Calculated properties

| compound | functional | remark | log10 of the forward rate constant in s⁻¹ (200 °C) | log10 of the forward rate constant in s⁻¹ (300 °C) | log10 of the forward rate constant in s⁻¹ (400 °C) | log10 of the backward rate constant in s⁻¹ (300 °C, per site at unit coverages) |
|---|---|---|---|---|---|---|
| Al(C2H5)Br* → Al(C2H5)* + Br* on Al/Sc-terminated Al3Sc(111) | harmonic transition-state theory on r2SCAN+rVV10//rev-vdW-DF2 | the same calculation in rev-vdW-DF2 missed its lab check on barriers | 11.6 | 11.8 | 11.9 | 10.8 |